Crystal, Space group, Case, Functional, Remark, Result
monoclinic HfO2, P21/c, "interstitial Ir, charge +2, spin 1/2, about Ci symmetry, nucleus: O with 1 Ir at 2.01 Å and 3 Hf at 2.13 to 2.23 Å, 2.01 Å from the atom with the most spin, mean of 2 alike", DFT-HSE06, -, principal component of A(¹⁷O) with the smallest absolute value 0.51 MHz; intermediate-magnitude principal value of the ¹⁷O hyperfine tensor 2.04 MHz; ¹⁷O principal hyperfine coupling constant (largest in magnitude) -9.33 MHz; core correction A1c to the ¹⁷O Fermi-contact hyperfine coupling 1.46 MHz
amorphous In-Ga-Zn-O (In:Ga:Zn = 1:1:2), -, "O atom (bonded to 1 In, 1 Ga and 1 Zn; 3.42 Å from the defect) at an O vacancy holding one H (charge +1; as H on metal; the missing O was bonded to 1 Ga and 2 Zn; nearest metals Ga at 1.9 Å, Zn at 1.9 Å, Zn at 2.5 Å, Ga at 3.3 Å and Zn at 3.4 Å)", HSE06 on r2SCAN geometries, "such values missed their lab check; a learned potential made the glass; the sign means little, as η is near 1", NQCC C_Q for ¹⁷O 5.03 MHz
rutile SnO2, P42/mnm, "N on O's site next to N on O's site, charge +2, C1 symmetry, atom: one of the defect's two N, with 1 N and 3 Sn as neighbours", DFT-r2SCAN, -, largest principal self-force constant with all other atoms frozen 47.3 eV/Å²; on-site force constant along the intermediate principal axis (all other atoms fixed) 14.0 eV/Å²; self-force constant along the softest principal axis with the rest of the lattice frozen 4.67 eV/Å²
Si2N2O, -, "recoiling N atom, sinoite structure, axes c < b < a, bonded to 3 Si, 200-atom cell at 0 K, kicked about 3° off [-100], 76° from pointing at a bonded neighbour, on a line that passes 0.2 Å from the N atom 3.9 Å ahead, one trajectory after a recoil of 18.8 eV", r2SCAN molecular dynamics, -, E_pot(t = 294.37 fs) − E_pot(perfect crystal) 11.44 eV
bare GaN (10-10) substrate, -, "surface Ga atom (bonded to 3 N, and to Cl of the adsorbate; 0.1 Å above the adsorbate-free surface's top heavy atom) beside reacted Cl2 (split into Cl (on N) and Cl (on Ga)), adsorbate coverage of 1.01 per nm²", r2SCAN ΔSCF on r2SCAN+rVV10 geometries, "its lab check passed, but had no case like this; its calibration, in a metal, may not carry over; other products may be lower", "EB(Ga 2p3/2) (adsorbate-free surface E_vac = 0, calibrated to one experimental line) 1122.30 eV"
α-aluminum(III) oxide, R-3c, "Cu–C defect pair (Cu_i–C_O), charge 0, spin 1/2, about C1 symmetry, nucleus: O with 4 Al at 1.88 to 2.14 Å and 1 Cu at 2.10 Å, 2.1 Å from the atom with the most spin", DFT-HSE06, -, net p-electron spin within the atom's projector augmented-wave sphere 0.024 electrons
amorphous InGaZnO4 with 6.9 OH/nm², -, "band of the antisymmetric Si-C stretch of CH3 bonded to Si (mixed with the rock of CH3 bonded to Si; skeletal bend at Si bonded to two C, N and O; one mode per cell) at the reacting site before the step O-H* + O-SiMe2(NMe2)* → (O)2SiMe2* + HNMe2 (earlier: SiMe2(NMe2)2 binds at O-H and loses NMe2 as HNMe2), in-plane cell area of 1.2 nm²", r2SCAN+rVV10, "not checked against measurements; one small patch, and a learned potential made the glass", IR intensity per cell from the dynamic dipole normal to the surface 51 km/mol
A-type lanthanum sesquioxide, -, "C-for-La substitution, total magnetic moment 1 μB for q = -2 and 2 μB for q = -3, metastable configuration at q = -3", HISS, it has rearranged away from the named sites; one charge is never the lowest (negative U); the same atoms are lower as another defect; such values missed their lab check, energy released on relaxing charge state -2 from the equilibrium geometry of charge state -3 to its own 1.09 eV; dimensionless Huang–Rhys coupling constant S for the defect relaxing in charge state -2 from its charge -3 geometry 37; effective vibrational quantum ħΩ at charge -2 along the generalized coordinate Q between charge states -2 and -3 24 meV; effective vibrational quantum ħΩ at charge -3 along the generalized coordinate Q between charge states -2 and -3 24 meV
CH2CCHC adsorbed on Ir(111) precovered with 3.9 O per nm², -, 1.03 nm² cell, r2SCAN+rVV10//rev-vdW-DF2, the same calculation in rev-vdW-DF2 missed its lab check on clean surfaces, shift in adsorption energy vs. the clean surface (positive if weaker) 0.36 eV
amorphous Ga-Zn mixed oxide with a molar Ga-to-Zn ratio of 1:2, -, "H atom (of a hydroxyl; nearest O at 1.037 and 1.50 Å; its O has Ga at 1.88 Å (which has 4 O), Zn at 1.98 Å (4 O)) at interstitial H (charge +1; as a hydroxyl; nearest metals Ga at 2.3 Å, Zn at 2.4 Å, Ga at 2.4 Å, Ga at 2.6 Å and Zn at 2.7 Å)", LAK on r2SCAN geometries, "such values missed their lab check, which had only other elements; a learned potential made the glass", ²H quadrupole coupling constant C_Q 0.117 MHz; quadrupolar asymmetry parameter ηQ 0.18
adsorbate-free wurtzite-type ZnO(10-10), -, "Si atom (in C4H13N2Si; bonded to H and 2 N, and to O of the surface) of the adsorbed product of the step SiH(NMe2)3 → SiH(NMe2)2* + NMe2*, adsorbate coverage of 0.75 per nm²", r2SCAN on r2SCAN+rVV10 geometries, the product may have lower forms, ground-state partial charge on Si from Bader analysis 2.98 e; atoms-in-molecules (AIM) charge on Si with the core vacancy present and its charge counted 2.71 e; Bader electrons gained by the adsorbate upon core-hole creation (overestimates the charge transfer) 0.31
cubic diindium trioxide, -, "N–Mo defect pair (N_O–Mo_In), charge +1, C1 symmetry, local vibrational mode: the highest of 2, mainly a stretch of Mo-N", DFT-r2SCAN, -, proportion of the vibrational mode's kinetic energy localised on the nitrogen of the defect 0.85; mode KE fraction on one Mo (1.78 Å from defect N) 0.08; tilt of the defect N atom's oscillation direction away from ⟨110⟩ 11 °